Simulation summary

According to HSE06 ΔSCF on r2SCAN geometries, the (C$_{B}$–V$_{B}$) defect complex in h-BN (at the measured lattice, charge -2, atom: N with 1 C at 1.28 Å and 1 B at 1.41 Å, 1.3 Å from the defect) (remark: such values missed their lab check) has a N 1s binding energy shift with respect to the pristine bulk of -2.93 eV.
According to r2SCAN with semicore states, a Zn atom (bonded to 4 O at 1.89 to 2.04 Å) in a-Ga-Zn-O (cation ratio Ga:Zn = 1:1) (non-defective cell, melt-quench realization 4) (remark: such values missed their lab check; a learned potential made the glass) has a zinc-67 quadrupolar coupling C_Q of 13.2 MHz.
According to PBEsol (partly with r2SCAN force constants) + T-matrix and Boltzmann transport, Re$_{Mg}$ in MgO (defect charge -1, carrier-phonon scattering not included) (remark: the same calculation in r2SCAN missed its lab check on dopants that give free carriers; the defect's scattering is probably a little low) has a n$_{defect}$ for a 10% reduction in κ$_{L}$ at 300 K of 1.1e+19 cm^-3 and a n$_{defect}$ for a 50% reduction in κ$_{L}$ at 300 K of 1.7e+20 cm^-3.
According to r2SCAN+rVV10, dicobalt hexacarbonyl tert-butylacetylene adsorbed on bare Si0.5Ge0.5(100), with buckled dimers (p(2×2)) (coverage 0.41 per nm², intact) (remark: partly dissociated, with a bond stretched by over 18%; one random arrangement of the alloy) has a length of the shortest adsorbate-to-surface Co-Ge bond of 2.43 angstrom, a length of the shortest adsorbate-to-surface C-Si bond of 1.92 angstrom, a largest Co-Co bond length change upon adsorption of 1.311 angstrom, a largest Δr(Co–C) upon adsorption of 1.279 angstrom and a largest C-C bond length change upon adsorption of 0.062 angstrom.
According to rev-vdW-DF2, atomic H adsorbed on Si-terminated Mo$_{3}$Si(110) precovered with 17.7 H per nm² (slab area 1.35 × 10⁻¹⁴ cm² per cell) (remark: the layer rearranges into a higher form than its reference, and a lower one may exist; an adsorbed state may be short-lived; the search may have missed a lower arrangement of the layer) has a d(H_ads–Si_surf), shortest of 1.49 angstrom.
According to harmonic transition-state theory on RPBE//rev-vdW-DF2, the reaction SiH2I2* → SiHI2* + H* on Si-terminated MnP-type RhSi(011) (axes b < a < c) precovered with 4.4 CH2CHCH2 per nm² (slab area 1.58 × 10⁻¹⁴ cm² per cell) (remark: the layer rearranges into a higher form than its reference, and a lower one may exist; the barrier may be too low, as DFT didn't follow the whole path) has a log10 of the reverse rate coefficient in s⁻¹ per surface site at 300 °C, for unit coverages of the reacting species of -1.8.
At the HSE06 on r2SCAN geometries level, an O atom (bonded to 3 Ga; 3.12 Å from the defect) at an O vacancy holding one H (charge +1; as H on metal; the missing O was bonded to 3 Ga; nearest metals Ga at 1.7 Å, Ga at 1.9 Å, Ga at 2.8 Å, Ga at 2.9 Å and Ga at 3.2 Å) in amorphous Ga2O3 (remark: such values missed their lab check; a learned potential made the glass) shows an oxygen-17 quadrupolar coupling C_Q of 5.46 MHz.
According to PBEsol (partly with r2SCAN force constants) + T-matrix, Bi$_{Si}$ in Si (defect charge of +1) (remark: not checked against measurements; from a small supercell, whose images affect the defect strongly) has a lowest resonant phonon-scattering frequency, sharp or broad, from the scattering phase shifts of 1.8 THz.
At the RPBE ΔSCF on r2SCAN+rVV10 geometries level, an N atom (in C4H10N; bonded to 2 C, and to Ti of the surface) of the adsorbed product of the step Ta(NtBu)(NEt2)3 → Ta(NtBu)(NEt2)2* + NEt2* on bare TiN(100) (coverage 0.86 per nm²) (remark: not checked against measurements; the product may have lower forms; the hole is probably overscreened in this small cell) shows a core-level N 1s binding-energy shift (relative to N bonded to 2 C and Ta in gaseous Ta(NtBu)(NEt2)3, after adding the adsorbate-free surface's work function) of -2.30 eV.
At the r2SCAN molecular dynamics level, a recoiling W atom in WS2 (2H polytype, bonded to 6 S, 150-atom cell at 0 K, at r2SCAN+rVV10's lattice, kicked along [-1 0.73 0.27 -0.02], 55° from pointing at a bonded neighbour, on a line that passes 0.8 Å from the W atom 3.1 Å ahead, one trajectory after a recoil of 51.4 eV) shows an E$_{pot}$(t = 9.08 fs) − E$_{pot}$(perfect crystal) of 4.77 eV, an E$_{pot}$(t = 12.33 fs) − E$_{pot}$(perfect crystal) of 7.52 eV, an E$_{pot}$(t = 19.21 fs) − E$_{pot}$(perfect crystal) of 13.74 eV, an E$_{pot}$(t = 29.59 fs) − E$_{pot}$(perfect crystal) of 24.35 eV, an E$_{pot}$(t = 43.06 fs) − E$_{pot}$(perfect crystal) of 20.23 eV and an E$_{pot}$(t = 64.42 fs) − E$_{pot}$(perfect crystal) of 28.99 eV.
According to HSE06, interstitial H near the interface of HfO2 on Ga-terminated GaAs(001) (2.5 Å into the GaAs from interface 2, the lower cation-terminated (001) face of GaAs against HfO2, bonded to 1 As at charge +1, bonded to 1 Ga at charge -1) (remark: one site in one model; a metastable level; this method missed its lab check) has a (+1/0) charge transition level above the VBM of GaAs of 1.20 eV, a trap depth below the GaAs conduction band edge, +1/0 transition of 0.05 eV, a trap energy E$_{T}$ − E$_{V}$ for the +1/0 transition, with respect to the a-HfO$_{2}$ valence band of 3.41 eV, an E$_{C}$ − E$_{t}$ (+1/0, a-HfO$_{2}$) of 2.15 eV, a (0/-1) charge transition level above the VBM of GaAs of 0.25 eV and a trap depth below the GaAs conduction band edge, 0/-1 transition of 1.00 eV.
According to rev-vdW-DF2, the elementary step cyclo[CH(SiCl$_{2}$)CHCHCHCH]* → cyclo[CH(SiCl)CHCHCHCH]* + Cl* on C54-type TiSi$_{2}$(131) with mixed Si/Ti termination (lattice setting a < b < c) (remark: the saddle has no imaginary mode on a rigid slab; the barrier may be too low, as DFT didn't follow the whole path) has a stretched Si-Cl bond length in the TS geometry (bond breaking) of 3.51 angstrom, a net adsorbate charge at the transition state from Bader analysis of -1.70 e and a ZPE difference between transition state and initial state of -0.02 eV.
At the r2SCAN level, the (O$_{P}$–O$_{P}$) defect complex in InP (defect charge of 0) (remark: such values missed their lab check, which had only other elements; one k-point can split like atoms by about 0.3 eV) shows an In 3d E$_{B}$(defective) − E$_{B}$(pristine) in the initial-state picture for an atom 1.0 Å from the defect centre of 0.07 eV, a ΔE$_{B}$(In 3d) relative to the perfect crystal (initial state, mean of 4 atoms 3.1 Å from the defect centre) of 0.46 eV, a ΔE$_{B}$(P 2p) relative to the perfect crystal (initial state, mean of 2 atoms 3.6 Å from the defect centre) of -0.24 eV, a ΔE$_{B}$(In 3d) relative to the perfect crystal (initial state, mean of 2 atoms 4.4 Å from the defect centre) of 0.33 eV, a ΔE$_{B}$(P 2p) relative to the perfect crystal (initial state, mean of 4 atoms 5.4 Å from the defect centre) of 0.01 eV and a P 2p E$_{B}$(defective) − E$_{B}$(pristine) in the initial-state picture for an atom 5.5 Å from the defect centre of 0.01 eV.
At the PBEsol level, the band of the Al-O stretch of O bonded to Al and two Hf (mixed with the skeletal bend at Hf bonded to C and six O; one mode per cell) at the reacting site after the step O-H* + AlMe3 → O-AlMe2* + CH4 on hydroxylated m-HfO$_{2}$($\bar{1}$11) surface (OH coverage: 2.3 nm⁻² terminal, 2.3 nm⁻² bridging) (computational cell 1.3 nm² in area) (remark: not checked against measurements; the product may have lower forms) shows a surface-normal component of the infrared intensity per cell of 100 km/mol.
According to r2SCAN with HSE06 band edges, interstitial Al in hexagonal La2O3 (space group P-3m1) (in the growth that favours it most, with chemical potentials relative to the elements of -0.43 eV for Al) (remark: a lower state may be missing; not checked against measurements) has a formation energy at the VBM for charge state 0 of 4.96 eV and a formation energy at the VBM for charge state -1 of 9.78 eV.
According to r2SCAN, Th in fcc Ir: grain-boundary diffusion, Σ9 (114)[1$\bar{1}$0] symmetric tilt (remark: this method missed its lab check) has an activation energy for diffusion along [1$\bar{1}$0] (including any defect formation energy) of 1.99 eV, an activation energy for diffusion along [22$\bar{1}$] (including any defect formation energy) of 4.82 eV, an activation energy in the easiest direction minus the bulk value of -1.01 eV and an E$_{a}$,gb(min) − E$_{a}$,bulk + ΔE$_{seg}$ of -4.54 eV.
At the r2SCAN on HSE06 geometries level, W$_{C}$ in C (space group Fd$\bar{3}$m) (charge 0, spin 1, about Td symmetry, nucleus: C with 4 C at 1.50 to 1.56 Å, 2.59 Å from the atom with the most spin, mean of 12 alike) shows a Voronoi spin population of the atom of 0.030 electrons.
According to PBEsol, Ruddlesden-Popper Sr$_{5}$Ti$_{4}$O$_{13}$ with 2 Sr replaced by Pb per 2 formula units (lowest-energy ordering found, relaxed to zero stress, SG P$\bar{1}$, in-plane axes of the ideal Ruddlesden-Popper cell labeled a ≤ b) (remark: the same calculation in PBEsol on the r2SCAN+rVV10 structure missed its lab check) has an ε$_{∞}$ along a of 6.35, an ε$_{∞}$ (E ∥ b) of 6.16 and a high-frequency relative permittivity parallel to the c axis of 6.19.
According to PBEsol, a rutile TiO$_{2}$/SiO$_{2}$ (101) superlattice (m = 3 and n = 1 cation layers, stress σ = 0, SG P21/c, parent rutile basis) (remark: the same calculation in r2SCAN+rVV10 missed its lab check; undoped rutile TiO2 comes out much too soft) has a soft-mode frequency (E ∥ a) of 61 1/cm, a soft-mode frequency (E ∥ b) of 61 1/cm, a soft-mode frequency along the c axis of 61 1/cm, a relative contribution of the soft mode to the lattice dielectric constant along a of 0.21, a fraction of the b-axis ionic permittivity due to the soft mode of 0.29 and a Δε$_{soft}$/ε$_{ion}$ along c of 0.48.
According to LAK on r2SCAN geometries, an O atom (neighbours Ga at 1.85 Å (which has 4 O), Ga at 1.95 Å (5 O), In at 2.13 Å (3 O); 2.87 Å from the defect) at an O vacancy (charge +1; the missing O was bonded to 1 In and 2 Ga; nearest metals In at 2.1 Å, Ga at 2.2 Å, Ga at 2.4 Å, Ga at 2.8 Å and Ga at 2.8 Å) in a-In-Ga-O (cation ratio In:Ga = 1:5) (remark: a learned potential made the glass; this form is never the stable one in HSE06) has a local s spin magnetization inside the PAW sphere of 0.012 electrons and a p-electron spin moment of the atom within its PAW sphere of 0.071 electrons.
According to r2SCAN, a single La atom inserted into an amorphous SiCN:H network with 21 at.% H (in the +3 charge state, mean over the most stable site of each cell) (remark: the glass is a bond-switching model; the guest binds to a flaw of the glass in some cells) has an electrons lost by La according to Bader charge analysis of 2.07 e and a total spin moment of the cell of 0.0 Bohr magnetons.
At the r2SCAN level, Co$_{Y}$ in cubic Y$_{2}$O$_{3}$ (6-coordinate Y site, mean Y–O bond length 2.28 Å, spin-only moments 3 μB (charge -1) and 2 μB (charge -2), charge -1 in a higher-lying local minimum) (remark: one vibration describes it poorly; from an extrapolated curve; such values missed their lab check) shows a Huang–Rhys factor in charge state -2, starting from the geometry of charge state -1 of 66.
According to ωB97X-D3(BJ), the gas-phase adduct of W(NH$_{2}$)$_{3}$Cl$_{2}$ with NH$_{3}$ preceding protonolysis to W(NH$_{2}$)$_{4}$Cl and HCl (doublet state) has a H–Cl separation for the bond created by the reaction of 2.67 angstrom and a Mayer bond order of the H–Cl bond formed in the reaction of 0.00.
At the r2SCAN+rVV10 level, the band of the antisymmetric Cu-N stretch of N bonded to two C and two Cu (mixed with the skeletal bend at N bonded to two C and two Cu; one mode per cell) at the reacting site after the step SiMe3(NMe2) → SiMe3* + NMe2* on bare Cu(100) (1.0 nm² cell) (remark: such values missed their lab check in r2SCAN+rVV10; the product may have lower forms) shows a harmonic wavenumber of 393 1/cm and a harmonic frequency with H replaced by D of 355 1/cm.